Within rVV10, ScTaO4 (space group P2/m) is found to have an absorption index k at 193 nm of 0.884.
BaAl₄O₇ (space group #31) was studied in GGA-PBEsol, where its absorption index k at 193 nm equals 0.364 and its directionally averaged long-wavelength refractive index equals 1.728.
ordered Si₀.₅Ge₀.₅O₂ (space group #82) was studied in r2SCAN meta-GGA (remark: doubtful: two programs disagree under PBEsol), where its absorption index k at 193 nm equals 0.067.
Within HSE06 hybrid DFT, Sc₂VAsO₈ (space group #119) (remark: doubtful: two programs disagree under PBEsol) is found to have an absorption index k at 193 nm of 0.516.
Within GGA-PBEsol, a zinc dopant on a magnesium site (Zn_Mg) (site 2 of 2) in β-MgMoO₄ (1 in 4) (remark: doubtful: two programs disagree under PBEsol) is found to have an absorption index k at 193 nm of 1.063.